Simulation summary

formula; space group; theory; volume per atom [Å^3/atom]
Ni₂CuIn; I4/mmm, #139; SCAN; 12.7